{"compound": "SnSr3As4", "space_group": "Pnma", "system": "substitutional Ge on the As site, 8d site (0.13, 0.53, 0.96)", "method": "r2SCAN+rVV10 with HSE06 band edges", "zero-phonon line for electron capture in charge state 0 [eV]": 0.86, "Franck–Condon relaxation energy on electron trapping by the 0 charge state [eV]": 0.21, "mean energy of the phonons coupled to electron capture by a center of charge 0 [meV]": 18, "lower limit of the Huang-Rhys parameter for electron capture at q = 0": 11.5, "classical activation energy for non-radiative electron capture by a centre of charge 0 [eV]": 0.50, "peak photon energy emitted if electron capture by the 0 charge state is radiative [eV]": 0.65}
{"compound": "InGaZnO4", "space_group": "P2/m", "system": "Hf on In's site next to a vacancy of Ga, an ordered alloy", "method": "PBE0", "remark": "Hf_In–v_Ga can rearrange into a lower defect; v_Ga can rearrange into a lower defect", "Eb (Hf_In[1+] + V_Ga[3-] -> (Hf_In–V_Ga)[2-], positive = bound) [eV]": 1.11}
{"compound": "Pd2YGeSi", "space_group": "I4mm", "system": "(0 0 1) slab, terminated by a half layer of Ge, with Y beneath and, on the other side, terminated by a half layer of Ge, with 2 Pd beneath", "method": "r²SCAN", "average surface energy [J/m²]": 1.36, "mean direction-averaged surface stress (tensile positive) [N/m]": 1.5}
{"compound": "Ag4Bi2O5", "space_group": "Pnna", "system": "(101) surface, ending in BiO over O, from the bulk band edges", "method": "HSE", "ionisation energy [eV]": 5.6}